Computed values

Formula	Symmetry	System	Method	Remark	Result
VSiC<sub>2</sub>	P3m1, No. 156	spins alternating (10-10) planes	DFT-PBE	-	density of states within about 0.4 eV of the Fermi level 0.559 states/eV per atom; largest spin moment on one atom 0.000 μB; energy relative to the ferromagnetic start 9.68 meV per V atom
Fe3Mn6GeSi2	P-3m1	-2.25% biaxial strain in the (0001) plane	DFT-PBEsol	-	density of states within about 0.4 eV of the Fermi level 0.954 states/eV per atom; spin polarisation near the Fermi level 8.78 %; largest spin moment on one atom 1.972 μB; mean in-plane stress, positive in tension -13.70 GPa
GaAlNi<sub>8</sub>La<sub>2</sub>	P-6m2, No. 187	+6.75% shear strain between [1-100] and [0001]	DFT-PBEsol	-	density of states within about 0.4 eV of the Fermi level 0.682 states/eV per atom; energy relative to the unstrained cell 12.87 meV/atom; shear stress 4.184 GPa
tungsten disulphide	Pa-3, No. 205	at 3 GPa	DFT-PBEsol	-	density of states within about 0.4 eV of the Fermi level 1.003 states/eV per atom
HfIr3Rh3As4	Amm2	-1% biaxial strain in the (100) plane	DFT-r2SCAN	-	density of states within about 0.4 eV of the Fermi level 0.470 states/eV per atom
HfWZr2S8	C2/m	-	revPBE	-	density of states within about 0.4 eV of the Fermi level 0.371 states/eV per atom
NbLi<sub>2</sub>Se<sub>2</sub>	P-4m2, No. 115	P-4m2 order with 33% unlike pairs	DFT-PBEsol	-	density of states within about 0.4 eV of the Fermi level 0.767 states/eV per atom; energy relative to the P-4m2 order with 67% unlike pairs 15.23 meV/atom
NiNb<sub>2</sub>Ti<sub>5</sub>Si<sub>8</sub>	Pm, No. 6	-1% biaxial strain in the (001) plane	DFT-r2SCAN	-	density of states within about 0.4 eV of the Fermi level 0.441 states/eV per atom; energy relative to the unstrained cell 2.520 meV/atom; mean in-plane stress, positive in tension -2.592 GPa
NiCo<sub>3</sub>Si<sub>8</sub>	Cmmm, No. 65	at 4 GPa	DFT-PBE	-	density of states within about 0.4 eV of the Fermi level 0.272 states/eV per atom
AlTi<sub>6</sub>SiC<sub>4</sub>	P-6m2, No. 187	-	DFT (LDA)	-	density of states within about 0.4 eV of the Fermi level 0.301 states/eV per atom
Ru<sub>2</sub>MoTiSi<sub>2</sub>	Pmc2<sub>1</sub>, No. 26	on the lattice of TiMoCo2Si2	DFT-r2SCAN	-	density of states within about 0.4 eV of the Fermi level 0.647 states/eV per atom
MoZrHf<sub>2</sub>O<sub>8</sub>	P2, No. 3	-	DFT-r2SCAN	doubtful	density of states within about 0.4 eV of the Fermi level 0.219 states/eV per atom; spin polarisation near the Fermi level 99.83 %